DFT results

AlSb (Pa$\bar{3}$) by PBEsol -> bulk modulus 54 GPa [observed: AlSb (F-43m): bulk modulus 59 GPa (polycrystal, 298 K)]
Co$_4$IrNi$_2$ (R3m), biaxial ε$_∥$ = -1%, (0001) plane by BEEF-vdW -> net magnetic moment 1.18 μB per atom
Co$_2$Ge$_3$Ti$_3$W (Amm2) by SevenNet-l3i5 (machine-learned potential) -> lowest optical phonon at the zone centre (negative if imaginary) 77.69 cm⁻¹
CuIn$_2$NaSe$_4$ (C2) by r²SCAN -> density 4.801 g/cm³, mean distance to the nearest neighbour 2.531 Å
Hf$_7$O$_{30}$W$_6$ (P3) by PBEsol -> bulk modulus 109 GPa
CuF$_4$Na$_2$ (P2$_1$/c), biaxial ε$_∥$ = +2.4%, (010) plane by vdW-DF -> largest spin moment on one atom 0.661 μB, energy relative to the unstrained cell 3.361 meV/atom, mean in-plane stress, positive in tension 1.576 GPa
PbSe$_6$Sr$_5$ (P$\bar{3}$1m) by LDA -> volume 29.3 Å³ per atom
CdPb$_5$Se$_3$Te$_3$ (P3m1) by PBEsol -> formation energy -0.43 eV per atom
GaInN$_3$Y (Imm2) by PBEsol -> mean electron effective mass 0.10 electron masses
Al$_3$As$_3$In$_2$Sb$_2$ (Imm2) by HSE06 -> longest distance from In to its first shell of neighbours 2.764 Å
CdHgMg$_4$Te$_6$ (P1) by MACE-MPA-0 (machine-learned potential) (remark: without LO-TO splitting) -> highest zone-center phonon frequency 238 cm⁻¹
As$_7$Ga$_2$In$_2$Sc$_3$ (I4mm) by PBEsol -> formation energy -0.55 eV per atom
Nb2Co8NiGa (P3m1) by PBEsol -> density of states within about 0.4 eV of the Fermi level 1.365 states/eV per atom, spin polarisation near the Fermi level -13.70 %, largest spin moment on one atom 1.236 μB
H$_6$IrLa (R$\bar{3}$m) by HSE06+BSE -> refractive index at 589 nm with excitons 2.729
Al$_4$InP$_4$Sb (R3m), biaxial ε$_∥$ = +1%, (0001) plane by Hartree-Fock -> computed band gap 6.23 eV
NSbSe (P2$_1$/c), biaxially strained by +2% in the (001) plane, cell otherwise fixed by HSE06+D3(BJ) -> computed band gap 1.66 eV
Al$_4$CuNiRu$_6$ (P3m1) by PET-OMat-S (machine-learned potential) -> volume 13.9 Å³ per atom
Al$_2$MgSe$_4$ (Ima2), chemically ordered, C2 by PBEsol -> bulk modulus 42 GPa
Co$_4$Ir$_2$MoW (Amm2) by PBEsol -> density of states within about 0.2 eV of the Fermi level 0.795 states/eV per atom, spin polarisation near the Fermi level 5.39 %, largest spin moment on one atom 0.480 μB
GaMnPd$_2$ (Fm$\bar{3}$m), at 5 GPa by optB86b-vdW -> density of states within about 0.2 eV of the Fermi level 0.490 states/eV per atom, mean Fermi velocity 6.294 10⁵ m/s, spin polarisation near the Fermi level -21.82 %, largest spin moment on one atom 3.698 μB
BeMnTe$_2$ (I$\bar{4}$2d) by HLE17 -> net magnetic moment 0.00 μB per atom
Cl$_6$IrLiRb (P$\bar{3}$1m) by r²SCAN -> formation energy -1.12 eV per atom
S$_4$TiV (P$\bar{3}$m1), lattice fixed to that of HfVS$_4$ by HISS -> net magnetic moment 0.17 μB per atom
TlPbSbBr6 (P312) by PET-OMAD-S (machine-learned potential) -> volume 37.2 Å³ per atom